Computed values

optB86b-vdW predicts that monoclinic Mg3SnSTeSe2 (Cm, No. 8) has a 50th-percentile optical transition energy of 3.795 eV. r2SCAN+SOC predicts that a neutral Ge-on-C antisite in Lu5Ge3C (P63/mcm) (36-atom cell) has a density of states N(E) averaged over approximately E_F ± 0.4 eV of 0.397 states/eV per atom. LMBJ gives Zn substituting for B in SrB2PtO6 (R-3) (1 in 8) a total spin magnetic moment of the cell of 1 Bohr magnetons and a maximum site-projected spin moment of 0.209 Bohr magnetons. r2SCAN predicts that a (111)-oriented surface of cubic Sc6In2N (Fm-3m, No. 225) (thickness t = 10.3 Å) has a computed electronic band gap of 0.0 eV. PBEsol predicts that a neutral copper vacancy defect (site 1 of 7) in orthorhombic AuCu14Zn (Amm2, No. 38) (48-atom host supercell, chemical potentials taken from the elemental phases) has an E_f of 1.3 eV. PBEsol gives triclinic Ti10ON (P-1, No. 2) an E_form of -0.9 eV/atom. r2SCAN predicts that rhombohedral IrCo2Ag (R-3m, No. 166) has a density of states N(E) averaged over approximately E_F ± 0.4 eV of 0.870 states/eV per atom, a spin polarization ratio near the Fermi energy of -42.78 % and a maximum site-projected spin moment of 2.006 Bohr magnetons. optB86b-vdW predicts that trigonal RhNi3Se8 (P-3m1, No. 164) has a density of states N(E) averaged over approximately E_F ± 0.4 eV of 0.440 states/eV per atom. PBEsol predicts that tetragonal Cs3Ag2Cl3Br2 (I4/mmm, No. 139) has a min. optical phonon freq. at Γ (imag. as negative) of 18.31 cm-1. HSE03 gives the (11-20) surface of Ta3NbC2N2 (P-6m2) (4.5 Å film) a work function φ of 4.1 eV. r2SCAN predicts that tetragonal Ti2Pd9Al (P4/mmm, No. 123) has a length of lattice vector a of 3.889 Å and a cell length c of 11.64 Å. r2SCAN predicts that a neutral zinc vacancy defect (site 1 of 3) in orthorhombic Pt2Cu3Zn3 (Pmmm, No. 47) (32-atom supercell) has a density of states N(E) averaged over approximately E_F ± 0.4 eV of 0.261 states/eV per atom. r2SCAN predicts that orthorhombic CaScInO4 (Cmc21, No. 36) has an E_form of -3.0 eV/atom. PBEsol predicts that monoclinic ordered HfTa3Si0.5Ge1.5 (C2, No. 5) has a density of states N(E) averaged over approximately E_F ± 0.4 eV of 0.566 states/eV per atom and a ΔE_mix vs. Fmm2 HfTa3Si2 and Fmm2 HfTa3Ge2 of 0.623 meV atom⁻¹. AM05 gives lead substituting for sodium in orthorhombic CsNa2H3 (Immm, No. 71) (sublattice concentration 1/18) a total spin magnetic moment of the cell of 0.998 Bohr magnetons and a maximum site-projected spin moment of 0.389 Bohr magnetons. PBEsol gives the (101) surface of HfTa4Nb5 (P4/mmm) (6.4 Å film) a work function φ of 3.9 eV. HSEsol predicts that a (110)-oriented surface of tetragonal RhNi3Al4 (P4/mmm, No. 123) (thickness t = 4.1 Å) (remark: doubtful) has a density of states N(E) averaged over approximately E_F ± 0.2 eV of 0.486 states/eV per atom. PBEsol gives a thin (010)-oriented layer of IrAsTe (~12 Å thick, outermost Te replaced by Se) an electron affinity (EA) of 4.6 eV. r2SCAN-L gives WTi2VC4 (R-3m) a density of states N(E) averaged over approximately E_F ± 0.4 eV of 0.380 states/eV per atom. LDA predicts that tetragonal Cu8Sn (I4/mmm, No. 139) (remark: doubtful) has a density of states N(E) averaged over approximately E_F ± 0.2 eV of 0.269 states/eV per atom. r2SCAN gives tetragonal HfNbMn2 (P4/mmm, No. 123) a density of states N(E) averaged over approximately E_F ± 0.2 eV of 0.607 states/eV per atom, an avg. Fermi velocity v_F of 4.531 10⁵ m/s, a spin polarization ratio near the Fermi energy of -51.31 % and a maximum site-projected spin moment of 0.569 Bohr magnetons. PBEsol predicts that a (100)-oriented surface of tetragonal Pt2CuAl (I4/mmm, No. 139) (thickness t = 4.0 Å) has a work function φ of 5.1 eV. r2SCAN predicts that lanthanum substituting for radium in tetragonal Ra2VNbO6 (I4/mmm, No. 139) (sublattice concentration 1/6) (remark: not the ground state) has an energy of substitution of -1.9 eV. revTPSS gives a (110)-oriented surface of cubic NaSrAs (F-43m, No. 216) (thickness t = 15.1 Å) an IP of 3.6 eV.